Calculated properties

With r2SCAN+rVV10, we obtain for C<sub>2</sub>H<sub>4</sub> on the bare p(2×2)-reconstructed Si(100) surface with buckled dimers (coverage 0.85 per nm², intact) a net Bader charge on the adsorbate of -1.23 e and a vacuum level shift on adsorption of -0.39 eV.

With r²SCAN, we obtain for an O atom (bonded to 3 In and 1 Ga; 3.62 Å from the defect) at an O vacancy (charge +2; the missing O was bonded to 2 In and 2 Zn; nearest metals Zn at 2.2 Å, Zn at 2.4 Å, In at 2.5 Å, In at 2.7 Å and Ga at 2.9 Å) in a-InGaZnO (In:Ga:Zn = 2:1:1) (remark: not checked against measurements; a learned potential made the glass; includes a lasting rearrangement of the glass; without the cell's charged background, about 0.2 eV higher per unit of positive charge; with the core hole its sign may differ) an initial-state O 1s binding-energy shift (relative to its element's mean in the defect-free film) of 0.38 eV and an initial-state O 1s binding-energy shift (relative to the same atom without the defect) of -0.02 eV.

With r²SCAN, we obtain for InP (space group F-43m) (in shear on (111) along [11-2], other stresses relaxed) a lowest phonon frequency (over a small supercell's wavevectors without the translations, negative if imaginary, at 31.5% shear strain) of 0.93 THz.

Calculations on a Zn atom (bonded to 4 O; 3.87 Å from the defect) at interstitial H (charge -1; as a hydroxyl; nearest metals Zn at 2.4 Å, Zn at 2.4 Å, Zn at 2.4 Å, Ga at 2.9 Å and Zn at 2.9 Å) in amorphous gallium-zinc oxide (1:5 Ga:Zn) with HSE06 on r2SCAN geometries (remark: such values missed their lab check; a learned potential made the glass; metals trap two of the electrons, and in HSE06 such forms are almost never as stable as charge +1) yield a quadrupole coupling C_Q of ⁶⁷Zn of 39.9 MHz.

Calculations on the reaction SiBr3I* → SiBr2I* + Br* on Si-terminated C49-TiSi2(021) (axes a < c < b) with harmonic transition-state theory on rev-vdW-DF2 (remark: this method missed its lab check on barriers) yield a log10 of the forward rate constant in s⁻¹ (200 °C) of 10.1, a log10 of the forward rate constant in s⁻¹ (300 °C) of 10.5, a log10 of the forward rate constant in s⁻¹ (400 °C) of 10.8 and a log10 of the reaction probability per collision from the gas (300 °C) of -1.2.

Calculations on the reaction Ni(dmap)2(g) + 2 SiH3N(CH3)2(g) → NiSi2(s) + CH3N(CH3)CH2C(CH3)O(g) + CH3CHCH2(g) + 3 CH3NCH2(g) + 4 H2(g) + H2O(g) (dmap: 1-dimethylamino-2-propoxide) with rev-vdW-DF2 (remark: this method missed its lab check, putting depositions too far uphill) yield an electronic reaction energy of 3.08 eV, a reaction free energy with each gas at 1 bar (200 °C) of -2.81 eV, a reaction free energy with each gas at 1 bar (300 °C) of -3.88 eV and a reaction free energy with each gas at 1 bar (400 °C) of -4.95 eV.

With CCSD(T)//ωB97X-D3(BJ), we obtain for the reaction NbF<sub>5</sub>(g) + Si<sub>2</sub>H<sub>6</sub>(g) → Nb(SiH<sub>3</sub>)F<sub>4</sub>(g) + SiH<sub>3</sub>F(g) (remark: not checked against measurements) a reaction enthalpy at 298 K of 26.6 kJ/mol.

Calculations on IrSi(011) (Si termination, axes b < a < c) with a CH<sub>3</sub>C adlayer (1.57 nm² cell) with rev-vdW-DF2 (remark: the surface itself rearranges; at best metastable in rev-vdW-DF2) yield a work function (10.2 per nm²) of 3.43 eV and a mean Bader charge per adsorbate (10.2 per nm²) of -0.95 e.

With PBE0-D3(BJ)//ωB97X-D3(BJ), we obtain for the gas-phase dissociation NEt2 → NEt + C2H5 (parent molecule: diethylaminyl radical) (remark: not checked against measurements) a bond dissociation energy at 0 K of 3.08 eV.

Calculations on the gas-phase ligand exchange Pt(CH3)2(cod) + AlH3 → PtH(CH3)(cod) + AlH2(CH3) (cod: 1,5-cyclooctadiene) with PW6B95-D3(BJ) on a saddle from the learned potential OrbMol-v2 (remark: not checked against measurements; DFT didn't confirm this saddle) yield a transition-state electronic energy relative to the separated reactants (singlet path, step 2 of 2) of -89.2 kJ/mol.

Calculations on a-SiOₓ with x = 1.5 and one extra Ru atom (charge +2, mean over cells' lowest sites) with r²SCAN (remark: this method missed its lab check; the glass is a bond-switching model) yield a distance from Ru to its nearest atom of 2.21 Å.

Calculations on an O atom (bonded to 1 In and 2 Ga; 2.66 Å from the defect) at interstitial H (charge -1; as a hydroxyl; nearest metals Ga at 2.4 Å, In at 2.4 Å, Ga at 2.6 Å, Ga at 2.7 Å and Ga at 3.3 Å) in amorphous In-Ga-Zn oxide (In:Ga:Zn = 1:4:1) with LAK on r2SCAN geometries (remark: such values missed their lab check; a learned potential made the glass; metals trap two of the electrons, and in HSE06 such forms are almost never as stable as charge +1; includes a lasting rearrangement of the glass) yield a quadrupole coupling C_Q of ¹⁷O of 5.59 MHz.

Calculations on an O atom (bonded to 2 In and 2 Zn at 1.96 to 2.22 Å) in a-InGaZnO (In:Ga:Zn = 3:1:2) (defect-free, quenched sample 4) with r²SCAN (remark: such values missed their lab check; a learned potential made the glass) yield a quadrupole coupling C_Q of ¹⁷O of -1.28 MHz and a field-gradient asymmetry η of 0.41.

With r2SCAN + transition-state theory with a kT/h prefactor, we obtain for an N dangling bond (backed by two Si and one Ga) near the interface of Si3N4 on the polar faces of GaN (1.1 Å into the amorphous Si3N4 from interface 1, the Ga face, (0001), of GaN against Si3N4, total charge 0, reaction: N• + H2 → N-H + H) (remark: one path at one site in one model; the released atom ends up bonded, not free; not checked against measurements) a log10 of the zero-point-corrected forward rate per second (at 125 °C) of 10.7 and a log10 of the zero-point-corrected forward rate per second (at 400 °C) of 11.8.

Calculations on the Ag + Cs system (two neutral atoms in free space) (lowest electronic state found, spin-unrestricted) with scalar-relativistic MP2 (remark: unlike r2SCAN's) yield a net number of unpaired spins (0.6 Å apart) of 4 and a net number of unpaired spins (0.7 Å apart) of 2.

With r2SCAN+rVV10, we obtain for a free-standing (001) film of 6 cation layers cut from tetragonal (P42/nmc) HfO2 (indexed on a 3.6 × 3.6 × 5.2 Å cell, with 1 NH3 taken up on each face per 25 Å² cell) (remark: not checked against measurements; the film left that phase as it relaxed, and what it became depends on the search) a mean bond length of OH bound to 2 cations (at the surface) of 2.13 Å and a mean Bader charge of OH bound to 2 cations (at the surface) of -0.68 e.

Calculations on a Ga atom (with a share of the trapped electrons; neighbours O at 1.83, 1.83 and 1.91 Å; nearest metal Zn at 2.57 Å; 1.46 Å from the defect) at an O vacancy (charge 0; the missing O was bonded to 2 In, 1 Ga and 1 Zn; nearest metals Ga at 1.5 Å, Zn at 1.8 Å, In at 2.0 Å, In at 2.5 Å and Zn at 3.3 Å) in amorphous InGaZnO4 (cooled at 3 K/ps) with LAK on r2SCAN geometries (remark: such values missed their lab check; a learned potential made the glass; the sign means little, as η is near 1) yield a quadrupole coupling C_Q of ⁷¹Ga of 13.9 MHz and a field-gradient asymmetry η of 0.71.

With ωB97M-V//ωB97X-D3(BJ), we obtain for gaseous MoCl4(NCO) (name: tetrachloro(isocyanato)molybdenum) (remark: not checked against measurements) an adiabatic electron affinity of 4.36 eV.

Calculations on PH<sub>3</sub> adsorbate on a bare m-ZrO<sub>2</sub>(-111) slab (coverage 0.75 per nm², intact) with RPA+rSE@PBEsol//r2SCAN+rVV10 (remark: not checked against measurements) yield an adsorption energy (negative if bound) of -0.74 eV.

With B2GP-PLYP-D3(BJ)//ωB97X-D3(BJ), we obtain for the gas-phase dissociation Te2 → Te + Te (parent molecule: ditellurium) (remark: not checked against measurements) a bond dissociation energy at 0 K of 2.44 eV.

Calculations on an In atom (neighbours O at 2.06, 2.14, 2.20 and 2.21 Å; nearest metal Ga at 2.97 Å; 1.89 Å from the defect) with the most spin in its sphere at an O vacancy (charge +1; the missing O was bonded to 1 In and 2 Ga; nearest metals Ga at 1.8 Å, In at 1.9 Å, Ga at 2.9 Å, In at 3.0 Å and Zn at 3.3 Å) in a-InGaZnO (In:Ga:Zn = 4:2:3) with HSE06 on r2SCAN geometries (remark: not checked against measurements; a learned potential made the glass; this method's Ga and In couplings were 30 to 70% too small in two measured radicals; the isotropic part lacks core polarization; this form is never the stable one in HSE06) yield an isotropic ¹¹⁵In hyperfine coupling of 2969 MHz, a principal ¹¹⁵In hyperfine value (smallest in size) of 2886 MHz, a principal ¹¹⁵In hyperfine value (middle in size) of 2889 MHz and a principal ¹¹⁵In hyperfine value (largest in size) of 3131 MHz.

With r2SCAN+rVV10, we obtain for the removal of one surface atom as AlF(g) on aluminum (111) surface, bare before adsorption, with 14.5 × 10¹⁴ F atoms/cm² adsorbed (0.83 nm² cell) (remark: not checked against measurements; a rebuilt layer, which a real surface needn't reach; an upper bound) a removal energy (at the easiest site found, with any ligands taken from the surface) of 3.06 eV.

Calculations on the reaction Si-O + H2 → Si-H + H-O of one molecule with one Si-O bond in OSG (SiCOH) with one methyl group per three Si atoms (modeled as Si<sub>30</sub>C<sub>10</sub>O<sub>55</sub>H<sub>30</sub>) (at one 1.63 Å bond picked for a low transition state, with the attacked Si bonded to 4 O, and the leaving O to 2 Si at an angle of 126° to the bond) with rev-vdW-DF2 on r2SCAN+rVV10 geometries (remark: not checked against measurements; the glass is a bond-switching model) yield an energy of the molecule beside the bond before it reacts (relative to the free gas and the empty glass) of -0.12 eV.

Calculations on the reaction AlCpCl* → AlCl* + (Cp)* on Al-terminated Al3Ti(110) with RPBE//rev-vdW-DF2 (remark: this method puts whole depositions too far uphill) yield a reaction energy (each species adsorbed separately) of 0.27 eV.

With r2SCAN+rVV10, we obtain for a Cl atom (in Cl3Mo; bonded to Mo, and to 3 Mo of the surface) of the adsorbed product of the step MoCl4* → MoCl3* + Cl* (earlier: MoCl5 dissociates at its bond to Cl) on pristine molybdenum (110) substrate (coverage 0.89 per nm²) (remark: the product may have lower forms) a bond length Cl-Mo of 2.56 Å, a shortest bond length Cl-Mo (to the surface) of 2.54 Å, a longest bond length Cl-Mo (to the surface) of 2.82 Å and a height above the adsorbate-free surface's top heavy atom of 2.2 Å.

Calculations on a vacancy on the Ga sublattice in hexagonal gallium nitride (in its lowest form at each charge) with HSE (remark: the spin is unsure; not checked against measurements) yield a transition level above valence band (+1/0) of 0.69 eV, a pressure coefficient of the transition level's height above the valence band (+1/0) of -24 meV/GPa and a pressure coefficient of the transition level's depth below the conduction band (+1/0) of 62 meV/GPa.

With LDA, we obtain for strontium- and germanium-codoped wurtzite AlN, with 8.33% and 8.33% of cation sites occupied, respectively (stress-free, one quasi-random Al40Sr4Ge4N48 cell) a static permittivity perpendicular to c (at fixed strain) of 9.11 and a static permittivity along c (at fixed strain) of 11.50.

With ωB97X-D3(BJ), we obtain for gaseous SnMe3(OH)⁻ (doublet, anion of: hydroxotrimethyltin) (remark: the ion is at best metastable) a zero-point energy of 3.197 eV.

Calculations on wurtzite ZnO with Se on 4.17% of the anion sites (stress-free, Zn48O46Se2 cell) with HSE (remark: not checked against measurements) yield an electromechanical coupling kt² of 6.6 %.

Calculations on adsorbed H on the Cl-saturated Ge(111) surface, one Cl per surface Ge atom (coverage 0.80 per nm², reacted: HCl (with Cl from the surface, unbound)) with HSE06-D3//r2SCAN+rVV10 (remark: not checked against measurements; other products may be lower) yield a reactive adsorption energy from the gas (negative if exothermic) of -1.18 eV.

Calculations on a surface Ru atom (bonded to H and 9 Ru, and to C of the adsorbate; level with the adsorbate-free surface's top heavy atom) beside reacted 3-hexyne (turned into C6H11 (with H from the slab, on H and Ru)) on Ru(0001), with a full layer of H in fcc hollows (coverage 0.99 per nm²) with PBEsol ΔSCF on r2SCAN+rVV10 geometries (remark: its lab check passed, but had no case like this; other products may be lower) yield a core-level Ru 3d5/2 binding energy (from the Fermi level, calibrated to one measured line) of 279.78 eV and a core-level Ru 3d5/2 binding-energy shift (relative to the substrate's own line) of -0.21 eV.

Calculations on Co(C<sub>2</sub>H<sub>7</sub>NO)(H<sub>2</sub>O)<sub>4</sub>²⁺ (aq) (octahedral, quartet, ligand bound by 1 alcohol OH and 1 amine N, protonated at coordinated alcohol O; ligand, in any protonation state: ethanolamine) with ωB97M-V/SMD//B3LYP-D4 with no outer waters yield a HOMO energy of -10.034 eV, a LUMO energy (may be a diffuse state) of 0.455 eV, a continuum solvation energy of -864.1 kJ/mol and a dipole moment (about the center of mass) of 1.83 D.